Calculated properties

Calculations on TlAg3MgTiO6 in P-6c2 with HSE06 yield a magnetic moment per atom of 0.00 μ_B/atom.
With r2SCAN, we obtain for Co2CuTe in P-3m1 (remark: the magnetic order is undecided) a magnetic moment per atom of 0.93 μ_B/atom.
Calculations on Fe2W2MoO12 in P2_1/c with r2SCAN+U (remark: the magnetic order is undecided) yield a magnetic moment per atom of 0.00 μ_B/atom.
Calculations on Fe2Pd7 in P-31m with r2SCAN yield a magnetic moment per atom of 0.98 μ_B/atom.
Calculations on VFeRuAl in P4/nmm with r2SCAN (remark: the magnetic order is undecided) yield a magnetic moment per atom of 0.00 μ_B/atom.
With r2SCAN+rVV10, we obtain for Bi2Te in P-3m1 a magnetic moment per atom of 0.00 μ_B/atom.
With r2SCAN+rVV10, we obtain for Sc2CI in P6_3/mmc a magnetic moment per atom of 0.00 μ_B/atom.
Calculations on Mg3BN3 in P63/mmc with r2SCAN yield a magnetic moment per atom of 0.00 μ_B/atom.
With PBEsol, we obtain for Mg4Pd7Bi in P4/nmm a magnetic moment per atom of 0.00 μ_B/atom.
Calculations on Li2TaNbO4 in Pm with r2SCAN+rVV10 yield a magnetic moment per atom of 0.00 μ_B/atom.
Calculations on YMoB4 in Pbam with r2SCAN+rVV10 yield a magnetic moment per atom of 0.00 μ_B/atom.
Calculations on LiTi3O4 in C2/m with r2SCAN (remark: the magnetic order is undecided) yield a magnetic moment per atom of 0.00 μ_B/atom.